Calculated properties

Sc2InC MAX phase, (10-10)-oriented surface
functional: r2SCAN+rVV10
E_vac − EF: 3.41 eV

Mn2VO5 (Pnma, no. 62)
functional: r2SCAN+U
modulus of rigidity: 48 GPa
Young's modulus E: 126 GPa

Pd2Ag2Al (I4/mmm, no. 139)
functional: DFT-r2SCAN
bulk modulus B: 135 GPa

Sc7Cu2Te2 (Imm2, no. 44)
functional: DFT-r2SCAN
density: 4.76 g/cm3
formation energy with respect to competing phases: 18 meV atom⁻¹
energy of cohesion: 4.28 eV atom⁻¹
density of states at the Fermi level: 0.76 per eV per atom

Ba2Sc2O5 (Ima2, no. 46)
functional: DD-r2SCANH with spin-orbit coupling
theoretical energy band gap: 5.10 eV

Sc11Nb3O24 (P1, no. 1)
functional: DFT-HSE06
remark: without LO-TO splitting
ω_max(Γ): 827 cm^-1

Y3Al2Sn2 (Immm, no. 71)
functional: r2SCAN+rVV10
magnetic moment per atom: 0.00 μB/atom

PtSnS (P2_13, no. 198)
functional: DFT-r2SCAN
formation enthalpy: -0.66 eV atom⁻¹